LAK on r2SCAN geometries run on amorphous InGaZnO₄, O atom (bonded to 1 In, 1 Ga and 1 Zn; 3.17 Å from the defect) at an O vacancy (charge 0; the missing O was bonded to 1 In and 3 Zn; nearest metals In at 1.6 Å, Zn at 1.8 Å, Zn at 2.2 Å, Zn at 2.6 Å and In at 3.2 Å) (remark: such values missed their lab check; a learned potential made the glass) finished: NQCC C_Q for ¹⁷O = 3.73 MHz